Compound & Symmetry & Case & Functional & Remark & E$_{vac}$ − E$_{VBM}$ [eV] \\
\hline
K$_2$BC$_3$N$_3$ & Fdd2 & (010)-oriented surface, 10.0 Å film & HSE06 & - & 4.13 \\
Ba$_2$CaF$_6$ & Immm & (010)-oriented surface, 11.9 Å film & r2SCAN+SOC & - & 6.83 \\
Cd$_2$Hg$_3$STe$_4$ & Cm & (010)-oriented surface, 6.8 Å film & optPBE-vdW & - & 5.32 \\
Mo$_2$STe$_3$ & Pmn2$_1$ & sheet, 1 layer & rev-vdW-DF2 & doubtful & 4.92 \\